Calculated properties

When Mg₃Pt₁₂Ge in #123 is calculated with r²SCAN, the platinum 5d occupation number per atom is 9.0, the band center ε_5d − E_F of occupied Pt states is -3.37 eV, the germanium 4s occupation number per atom is 1.6, the band center ε_4s − E_F of occupied Ge states is -8.57 eV, the germanium 4p occupation number per atom is 2.6 and the band center ε_4p − E_F of occupied Ge states is -5.34 eV.
We ran r²SCAN on ScRhAs in #189 and found that its scandium 3d occupation number per atom is 1.9, its band center ε_3d − E_F of occupied Sc states is -2.70 eV, its rhodium 4d occupation number per atom is 8.3, its band center ε_4d − E_F of occupied Rh states is -2.95 eV, its arsenic 4s occupation number per atom is 1.5 and its band center ε_4s − E_F of occupied As states is -12.36 eV.
We ran r²SCAN+rVV10 on RbSrCl₃ in #62 and found that its rubidium 4p occupation number per atom is 6.0, its occupied Rb 4p band center relative to the valence band maximum is -8.06 eV, its chlorine 3p occupation number per atom is 5.8 and its occupied Cl 3p band center relative to the valence band maximum is -0.60 eV.
When Sc₅Au₂Si₂ in #64 is calculated with r²SCAN, the scandium 3d occupation number per atom is 1.9, the band center ε_3d − E_F of occupied Sc states is -1.90 eV, the gold 5d occupation number per atom is 9.6, the band center ε_5d − E_F of occupied Au states is -5.09 eV, the silicon 3p occupation number per atom is 3.4 and the band center ε_3p − E_F of occupied Si states is -2.72 eV.
We ran r²SCAN+U on CrNbO₄ in #119 and found that its chromium 3d occupation number per atom is 4.0, its occupied Cr 3d band center relative to the valence band maximum is -2.56 eV, its niobium 4d occupation number per atom is 2.5, its occupied Nb 4d band center relative to the valence band maximum is -5.36 eV, its oxygen 2p occupation number per atom is 4.9 and its occupied O 2p band center relative to the valence band maximum is -3.92 eV.
We ran r²SCAN on YAg₆Al₆ in #71 and found that its yttrium 4d occupation number per atom is 2.3, its band center ε_4d − E_F of occupied Y states is -2.08 eV, its silver 4d occupation number per atom is 9.7, its band center ε_4d − E_F of occupied Ag states is -5.69 eV, its aluminum 3p occupation number per atom is 2.4 and its band center ε_3p − E_F of occupied Al states is -3.55 eV.
We ran r²SCAN on Mg3ZnGa3Ge2 in P-62m and found that its germanium 4s occupation number per atom is 1.5, its band center ε_4s − E_F of occupied Ge states is -8.87 eV, its germanium 4p occupation number per atom is 3.5 and its band center ε_4p − E_F of occupied Ge states is -3.39 eV.
We ran r²SCAN on TaV5C3 in C2/m and found that its tantalum 5d occupation number per atom is 4.0, its band center ε_5d − E_F of occupied Ta states is -3.27 eV, its vanadium 3d occupation number per atom is 3.9, its band center ε_3d − E_F of occupied V states is -2.38 eV, its carbon 2p occupation number per atom is 3.4 and its band center ε_2p − E_F of occupied C states is -4.65 eV.